We ran r2SCAN on an In atom (bonded to 5 O at 2.02 to 2.61 Å) in amorphous In-Ga-Zn oxide (In:Ga:Zn = 1:1:2) (defect-free, quenched sample 8) (remark: such values missed their lab check, which had only other elements; a learned potential made the glass) and found that its quadrupole coupling C_Q of ¹¹⁵In is -309 MHz and its field-gradient asymmetry η is 0.12.

We ran PBEsol (partly with r2SCAN force constants) + T-matrix and Boltzmann transport on Li on C's site in 4H-SiC (space group P63mc) (4H polytype, quasi-cubic (k) C site, charge +1, Li relaxed off the site, like an interstitial beside a vacancy, no free-carrier scattering, 1e20 defects/cm³) (remark: the same calculation in r2SCAN missed its lab check on dopants that give free carriers; the defect's scattering is probably a little low; from a small supercell, whose images affect the defect strongly; sensitive to a small gap between the defect's levels) and found that its mean phonon-defect scattering rate (2 THz) is 2.1 ns⁻¹, its mean phonon-defect scattering rate (3 THz) is 17 ns⁻¹, its mean phonon-defect scattering rate (4 THz) is 120 ns⁻¹, its mean phonon-defect scattering rate (6 THz) is 240 ns⁻¹, its mean phonon-defect scattering rate (8 THz) is 170 ns⁻¹ and its mean phonon-defect scattering rate (12 THz) is 160 ns⁻¹.

When the gas-phase ligand exchange Ir(acac)(cod) + TiCl4 → Ir(cod)Cl + Ti(acac)Cl3 (acac: acetylacetonate, cod: 1,5-cyclooctadiene) is calculated with ωB97M-V//ωB97X-D3(BJ), the Eckart tunneling factor at the highest transition state (100 °C) is 1, the Eckart tunneling factor at the highest transition state (200 °C) is 1, the Eckart tunneling factor at the highest transition state (300 °C) is 1 and the Eckart tunneling factor at the highest transition state (400 °C) is 1.

We ran HSE06 on an O vacancy near the interface of amorphous Al2O3 on β-Ga2O3(-201) (6.0 Å into the β-Ga2O3 from interface 1, at a site bonded to 4 Ga) (remark: one site in one model) and found that its net spin moment (charge state +2) is 0.00 μB and its shortest distance across the vacancy, Ga-Ga (charge state +2) is 3.33 Å.

We ran r2SCAN on a Zn atom (bonded to 4 O; to 5 O without the defect; 2.38 Å from the defect) at an O vacancy (charge +2; the missing O was bonded to 3 In and 1 Zn; nearest metals In at 2.3 Å, Zn at 2.4 Å, In at 2.7 Å, In at 2.8 Å and In at 3.0 Å) in amorphous indium zinc oxide with an atomic In:Zn ratio of 2:1 (remark: such values missed their lab check; a learned potential made the glass; includes a lasting rearrangement of the glass) and found that its quadrupole coupling C_Q of ⁶⁷Zn is 30.3 MHz and its field-gradient asymmetry η is 0.27.

We ran r2SCAN-D4//ωB97X-D3(BJ) on the gas-phase dissociative electron attachment e⁻ + Mo(NCMe)2 → Mo(NCMe)⁻ + MeCN (NCMe: acetonitrile) (remark: not checked against measurements; a ground state's spin is unsure) and found that its thermochemical threshold energy at 0 K is 1.24 eV.

We ran optB88-vdW on rev-vdW-DF2 geometries on an ordered monolayer of the carboxylic acid C12H25NO2 (R-COOH → RCOO* + H*, R = 11-aminoundecyl, H* on a surface anion) on bare rutile TiO2(110) (remark: not checked against measurements; sensitive to the slab's thickness; a small difference, which magnifies errors; at one density or more, not every molecule is bonded to the surface; at one density or more, protons moved, so the layer isn't quite the equation's product) and found that its reaction energy per added molecule (on going from 3.49 to 5.23 per nm², negative if favourable) is -2.3 eV.

When an O atom (neighbours In at 2.07 Å (which has 5 O), In at 2.13 Å (6 O), In at 2.24 Å (6 O), In at 2.29 Å (5 O)) in a-In–Ga–Zn–O with cation ratio In:Ga:Zn = 2:1:1 (defect-free, melt-quenched sample 5, broadened by 1 eV, energy scale aligned to the experimental peak of ZnO) is calculated with LAK with a full core hole on r2SCAN geometries (remark: not checked against measurements; a learned potential made the glass), the peak cross-section of the O K-edge absorption (1st of 2 peaks) is 1.04 Mb and the peak cross-section of the O K-edge absorption (2nd of 2 peaks) is 0.78 Mb.